DFT results

Task: estimate the r²SCAN result for Ca on Al's site paired with interstitial Al in Al2Ca (Fd-3m) (lowest such form found).
Answer: ΔV_rel, 96-site supercell 51.6 Å3

Q: What does r2SCAN on r2SCAN+rVV10 geometries give for a Si atom (bonded to 4 C) of intact adsorbed SiMe4 on clean Rh(111) (1.01 nm⁻² coverage)?
A: The Bader atomic charge q(Si) in the electronic ground state is 2.79 e.

Q: What does ωB97M-V//ωB97X-D3(BJ) give for the gas-phase reaction RuF3Cl⁻ → RuF3 + Cl⁻ (remark: not checked against measurements)?
A: The reaction energy for dissociation at 0 K is 3.29 eV.

Task: estimate the r2SCAN+rVV10 result for HfCl4 on Ge(110) whose top Ge atoms each carry one H (undissociated, 0.74 molecules/nm²).
Answer: energy cost of deforming the surface to its adsorbed geometry 0.01 eV, adsorbate strain energy (distortion/interaction analysis) 0.04 eV, interaction energy between the distorted adsorbate and distorted surface -0.44 eV, non-local van der Waals contribution to the adsorption energy -0.29 eV, ΔE_ZPE on adsorption 0.01 eV and highest normal-mode wavenumber of the adsorbate in the harmonic approximation 394 cm⁻¹